When CdTe/Zn0.25Cd0.4375Mg0.3125Te on CdTe(001) is calculated with HSE06+SOC, the conduction band offset ΔE_c (positive if lower in CdTe) is 0.343 eV, the valence band offset ΔE_v (positive if lower in Zn₀.₂₅Cd₀.₄₃₇₅Mg₀.₃₁₂₅Te) is 0.132 eV, the calculated energy gap of CdTe is 1.27 eV and the calculated energy gap of Zn₀.₂₅Cd₀.₄₃₇₅Mg₀.₃₁₂₅Te is 1.74 eV.

When the In₀.₁₈₇₅Ga₀.₈₁₂₅As₀.₃₁₂₅Sb₀.₆₈₇₅/AlGaSb (Al content 75%) heterojunction, pseudomorphic on InAs(001) is calculated with HSE06+SOC, the conduction band offset ΔE_c (positive if lower in In₀.₁₈₇₅Ga₀.₈₁₂₅As₀.₃₁₂₅Sb₀.₆₈₇₅) is 0.752 eV, the valence band offset ΔE_v (positive if lower in Al₀.₇₅Ga₀.₂₅Sb) is 0.221 eV, the calculated energy gap of In₀.₁₈₇₅Ga₀.₈₁₂₅As₀.₃₁₂₅Sb₀.₆₈₇₅ is 0.340 eV and the calculated energy gap of Al₀.₇₅Ga₀.₂₅Sb is 1.31 eV.

We ran HSE06+SOC on the AlGaN (Al content 18.75%)/In₀.₀₆₂₅Al₀.₁₂₅Ga₀.₈₁₂₅N heterojunction, pseudomorphic on Al₀.₁₈₇₅Ga₀.₈₁₂₅N(0001) and found that its conduction band offset ΔE_c (positive if lower in Al₀.₁₈₇₅Ga₀.₈₁₂₅N) is -0.277 eV, its calculated energy gap of Al₀.₁₈₇₅Ga₀.₈₁₂₅N is 3.60 eV and its calculated energy gap of In₀.₀₆₂₅Al₀.₁₂₅Ga₀.₈₁₂₅N is 3.19 eV.

When the In₀.₂₅Ga₀.₇₅As₀.₄₃₇₅P₀.₅₆₂₅/InAlP (In content 25%) heterojunction, pseudomorphic on GaAs(001) is calculated with HSE06+SOC, the conduction band offset ΔE_c (positive if lower in In₀.₂₅Ga₀.₇₅As₀.₄₃₇₅P₀.₅₆₂₅) is -0.133 eV, the valence band offset ΔE_v (positive if lower in In₀.₂₅Al₀.₇₅P) is 0.583 eV, the calculated energy gap of In₀.₂₅Ga₀.₇₅As₀.₄₃₇₅P₀.₅₆₂₅ is 1.60 eV and the calculated energy gap of In₀.₂₅Al₀.₇₅P is 2.05 eV.

We ran HSE06+SOC on the InAsSb (Sb content 6.25%)/AlAsSb (Sb content 62.5%) heterojunction, pseudomorphic on InAs(001) and found that its conduction band offset ΔE_c (positive if lower in InAs₀.₉₃₇₅Sb₀.₀₆₂₅) is 1.12 eV, its valence band offset ΔE_v (positive if lower in AlAs₀.₃₇₅Sb₀.₆₂₅) is 0.0205 eV, its calculated energy gap of InAs₀.₉₃₇₅Sb₀.₀₆₂₅ is 0.212 eV and its calculated energy gap of AlAs₀.₃₇₅Sb₀.₆₂₅ is 1.36 eV.

When the In₀.₅Al₀.₁₂₅Ga₀.₃₇₅As/InAlAs (In content 37.5%) heterojunction, pseudomorphic on InP(001) is calculated with HSE06+SOC, the conduction band offset ΔE_c (positive if lower in In₀.₅Al₀.₁₂₅Ga₀.₃₇₅As) is 0.579 eV, the valence band offset ΔE_v (positive if lower in In₀.₃₇₅Al₀.₆₂₅As) is 0.207 eV, the calculated energy gap of In₀.₅Al₀.₁₂₅Ga₀.₃₇₅As is 0.825 eV and the calculated energy gap of In₀.₃₇₅Al₀.₆₂₅As is 1.61 eV.

When the In₀.₁₈₇₅Ga₀.₈₁₂₅As₀.₃₁₂₅Sb₀.₆₈₇₅/In₀.₁₈₇₅Al₀.₈₁₂₅As₀.₁₂₅Sb₀.₈₇₅ heterojunction, pseudomorphic on InAs(001) is calculated with HSE06+SOC, the conduction band offset ΔE_c (positive if lower in In₀.₁₈₇₅Ga₀.₈₁₂₅As₀.₃₁₂₅Sb₀.₆₈₇₅) is 0.771 eV, the valence band offset ΔE_v (positive if lower in In₀.₁₈₇₅Al₀.₈₁₂₅As₀.₁₂₅Sb₀.₈₇₅) is 0.261 eV, the calculated energy gap of In₀.₁₈₇₅Ga₀.₈₁₂₅As₀.₃₁₂₅Sb₀.₆₈₇₅ is 0.340 eV and the calculated energy gap of In₀.₁₈₇₅Al₀.₈₁₂₅As₀.₁₂₅Sb₀.₈₇₅ is 1.37 eV.

When the GeSn (Sn content 12.5%)/SiGe (Ge content 68.75%) heterojunction, pseudomorphic on Si₀.₃₇₅Ge₀.₆₂₅(001) is calculated with HSE06+SOC, the conduction band offset ΔE_c (positive if lower in Ge₀.₈₇₅Sn₀.₁₂₅) is 0.0429 eV, the valence band offset ΔE_v (positive if lower in Si₀.₃₁₂₅Ge₀.₆₈₇₅) is 0.580 eV and the calculated energy gap of Si₀.₃₁₂₅Ge₀.₆₈₇₅ is 0.944 eV.

We ran HSE06+SOC on In0.6875Ga0.3125As/Al0.5Ga0.5As0.4375Sb0.5625 on In0.25Ga0.75As(001) and found that its conduction band offset ΔE_c (positive if lower in In₀.₆₈₇₅Ga₀.₃₁₂₅As) is 0.959 eV, its valence band offset ΔE_v (positive if lower in Al₀.₅Ga₀.₅As₀.₄₃₇₅Sb₀.₅₆₂₅) is -0.233 eV, its calculated energy gap of In₀.₆₈₇₅Ga₀.₃₁₂₅As is 0.505 eV and its calculated energy gap of Al₀.₅Ga₀.₅As₀.₄₃₇₅Sb₀.₅₆₂₅ is 1.23 eV.

We ran HSE06+SOC on the CdTe/MgTe heterojunction, pseudomorphic on CdTe(110) and found that its conduction band offset ΔE_c (positive if lower in CdTe) is 0.954 eV, its valence band offset ΔE_v (positive if lower in MgTe) is 0.671 eV, its calculated energy gap of CdTe is 1.27 eV and its calculated energy gap of MgTe is 2.89 eV.

When the InGaAs (In content 68.75%)/In₀.₆₂₅Al₀.₁₈₇₅Ga₀.₁₈₇₅As heterojunction, pseudomorphic on In₀.₆₂₅Al₀.₃₇₅As(001) is calculated with HSE06+SOC, the conduction band offset ΔE_c (positive if lower in In₀.₆₈₇₅Ga₀.₃₁₂₅As) is 0.241 eV, the valence band offset ΔE_v (positive if lower in In₀.₆₂₅Al₀.₁₈₇₅Ga₀.₁₈₇₅As) is 0.134 eV, the calculated energy gap of In₀.₆₈₇₅Ga₀.₃₁₂₅As is 0.464 eV and the calculated energy gap of In₀.₆₂₅Al₀.₁₈₇₅Ga₀.₁₈₇₅As is 0.838 eV.

We ran HSE06+SOC on the InAsSb (Sb content 6.25%)/In₀.₂₅Al₀.₇₅As₀.₅₆₂₅Sb₀.₄₃₇₅ heterojunction, pseudomorphic on InAs(001) and found that its conduction band offset ΔE_c (positive if lower in InAs₀.₉₃₇₅Sb₀.₀₆₂₅) is 1.13 eV, its valence band offset ΔE_v (positive if lower in In₀.₂₅Al₀.₇₅As₀.₅₆₂₅Sb₀.₄₃₇₅) is 0.0259 eV, its calculated energy gap of InAs₀.₉₃₇₅Sb₀.₀₆₂₅ is 0.212 eV and its calculated energy gap of In₀.₂₅Al₀.₇₅As₀.₅₆₂₅Sb₀.₄₃₇₅ is 1.36 eV.

We ran HSE06+SOC on the AlGaN (Al content 18.75%)/AlGaN (Al content 75%) heterojunction, pseudomorphic on AlN(0001) and found that its conduction band offset ΔE_c (positive if lower in Al₀.₁₈₇₅Ga₀.₈₁₂₅N) is 0.732 eV, its calculated energy gap of Al₀.₁₈₇₅Ga₀.₈₁₂₅N is 3.69 eV and its calculated energy gap of Al₀.₇₅Ga₀.₂₅N is 5.04 eV.

When the GaAsSb (Sb content 50%)/Al₀.₅₆₂₅Ga₀.₄₃₇₅As₀.₄₃₇₅Sb₀.₅₆₂₅ heterojunction, pseudomorphic on InP(001) is calculated with HSE06+SOC, the conduction band offset ΔE_c (positive if lower in GaAs₀.₅Sb₀.₅) is 0.538 eV, the valence band offset ΔE_v (positive if lower in Al₀.₅₆₂₅Ga₀.₄₃₇₅As₀.₄₃₇₅Sb₀.₅₆₂₅) is 0.170 eV, the calculated energy gap of GaAs₀.₅Sb₀.₅ is 0.741 eV and the calculated energy gap of Al₀.₅₆₂₅Ga₀.₄₃₇₅As₀.₄₃₇₅Sb₀.₅₆₂₅ is 1.45 eV.

We ran HSE06+SOC on In0.625Ga0.375Sb/AlSb on In0.25Al0.75Sb(001) and found that its conduction band offset ΔE_c (positive if lower in In₀.₆₂₅Ga₀.₃₇₅Sb) is 0.711 eV, its valence band offset ΔE_v (positive if lower in AlSb) is 0.483 eV, its calculated energy gap of In₀.₆₂₅Ga₀.₃₇₅Sb is 0.177 eV and its calculated energy gap of AlSb is 1.37 eV.

When the ZnCdTe (Zn content 6.25%)/ZnMgTe (Zn content 25%) heterojunction, pseudomorphic on Zn₀.₁₈₇₅Cd₀.₈₁₂₅Te(001) is calculated with HSE06+SOC, the conduction band offset ΔE_c (positive if lower in Zn₀.₀₆₂₅Cd₀.₉₃₇₅Te) is 0.752 eV, the valence band offset ΔE_v (positive if lower in Zn₀.₂₅Mg₀.₇₅Te) is 0.514 eV, the calculated energy gap of Zn₀.₀₆₂₅Cd₀.₉₃₇₅Te is 1.28 eV and the calculated energy gap of Zn₀.₂₅Mg₀.₇₅Te is 2.55 eV.

We ran HSE06+SOC on the Si/Si₀.₅Ge₀.₄₃₇₅Sn₀.₀₆₂₅ heterojunction, pseudomorphic on Si₀.₆₂₅Ge₀.₃₇₅(001) and found that its conduction band offset ΔE_c (positive if lower in Si) is 0.368 eV, its valence band offset ΔE_v (positive if lower in Si₀.₅Ge₀.₄₃₇₅Sn₀.₀₆₂₅) is -0.463 eV, its calculated energy gap of Si is 0.875 eV and its calculated energy gap of Si₀.₅Ge₀.₄₃₇₅Sn₀.₀₆₂₅ is 0.780 eV.

We ran HSE06+SOC on the InGaAs (In content 68.75%)/AlSb heterojunction, pseudomorphic on In₀.₇₅Al₀.₂₅As(001) and found that its conduction band offset ΔE_c (positive if lower in In₀.₆₈₇₅Ga₀.₃₁₂₅As) is 1.17 eV, its valence band offset ΔE_v (positive if lower in AlSb) is -0.326 eV, its calculated energy gap of In₀.₆₈₇₅Ga₀.₃₁₂₅As is 0.405 eV and its calculated energy gap of AlSb is 1.24 eV.

When the HgCdTe (Hg content 68.75%)/Hg₀.₃₇₅Cd₀.₆₂₅S₀.₀₆₂₅Te₀.₉₃₇₅ heterojunction, pseudomorphic on CdTe(001) is calculated with HSE06+SOC, the conduction band offset ΔE_c (positive if lower in Hg₀.₆₈₇₅Cd₀.₃₁₂₅Te) is 0.291 eV, the valence band offset ΔE_v (positive if lower in Hg₀.₃₇₅Cd₀.₆₂₅S₀.₀₆₂₅Te₀.₉₃₇₅) is 0.147 eV, the calculated energy gap of Hg₀.₆₈₇₅Cd₀.₃₁₂₅Te is 0.105 eV and the calculated energy gap of Hg₀.₃₇₅Cd₀.₆₂₅S₀.₀₆₂₅Te₀.₉₃₇₅ is 0.543 eV.

We ran HSE06+SOC on Si0.90625Ge0.09375/Si0.125Ge0.875 on Si(110) and found that its conduction band offset ΔE_c (positive if lower in Si₀.₉₀₆₂₅Ge₀.₀₉₃₇₅) is 0.109 eV, its valence band offset ΔE_v (positive if lower in Si₀.₁₂₅Ge₀.₈₇₅) is -0.820 eV, its calculated energy gap of Si₀.₉₀₆₂₅Ge₀.₀₉₃₇₅ is 1.04 eV and its calculated energy gap of Si₀.₁₂₅Ge₀.₈₇₅ is 0.328 eV.

We ran HSE06+SOC on the GaAsP (P content 43.75%)/InGaP (In content 50%) heterojunction, pseudomorphic on GaAs(001) and found that its conduction band offset ΔE_c (positive if lower in GaAs₀.₅₆₂₅P₀.₄₃₇₅) is -0.0683 eV, its valence band offset ΔE_v (positive if lower in In₀.₅Ga₀.₅P) is 0.337 eV, its calculated energy gap of GaAs₀.₅₆₂₅P₀.₄₃₇₅ is 1.67 eV and its calculated energy gap of In₀.₅Ga₀.₅P is 1.94 eV.

We ran HSE06+SOC on the ZnMgSe (Zn content 93.75%)/MgS heterojunction, pseudomorphic on GaAs(001) and found that its conduction band offset ΔE_c (positive if lower in Zn₀.₉₃₇₅Mg₀.₀₆₂₅Se) is 0.558 eV, its valence band offset ΔE_v (positive if lower in MgS) is 1.61 eV, its calculated energy gap of Zn₀.₉₃₇₅Mg₀.₀₆₂₅Se is 2.37 eV and its calculated energy gap of MgS is 4.53 eV.

When the GaAsSb (Sb content 43.75%)/InAlP (In content 31.25%) heterojunction, pseudomorphic on GaAs(001) is calculated with HSE06+SOC, the conduction band offset ΔE_c (positive if lower in GaAs₀.₅₆₂₅Sb₀.₄₃₇₅) is -0.165 eV, the valence band offset ΔE_v (positive if lower in In₀.₃₁₂₅Al₀.₆₈₇₅P) is 1.39 eV, the calculated energy gap of GaAs₀.₅₆₂₅Sb₀.₄₃₇₅ is 0.866 eV and the calculated energy gap of In₀.₃₁₂₅Al₀.₆₈₇₅P is 2.09 eV.

When Al0.25Ga0.75As/Al0.0625Ga0.9375As on GaAs(001) is calculated with HSE06+SOC, the conduction band offset ΔE_c (positive if lower in Al₀.₂₅Ga₀.₇₅As) is -0.141 eV, the valence band offset ΔE_v (positive if lower in Al₀.₀₆₂₅Ga₀.₉₃₇₅As) is -0.109 eV, the calculated energy gap of Al₀.₂₅Ga₀.₇₅As is 1.62 eV and the calculated energy gap of Al₀.₀₆₂₅Ga₀.₉₃₇₅As is 1.37 eV.